Simulation summary

| Formula | Symmetry | Theory | Near-Fermi-level density of states (DOS, window half-width ≈ 0.2 eV) [states/eV per atom] |
|---|---|---|---|
| ZrTiSb | No. 129 | OFR2 | 0.688 |